{"formula": "Ca4BiNTe", "sg": "Cmcm", "xc": "r2SCAN+rVV10 and r2SCAN", "Fröhlich polaron constant α of conduction electrons": 0.866, "conduction-band polaron binding energy [meV]": 30, "polaron effective mass m*_p (electron) [m0]": 0.37, "dimensionless Fröhlich hole–phonon coupling constant": 0.874, "E_b (hole polaron) [meV]": 30, "polaron effective mass m_p* (holes) [m0]": 0.39}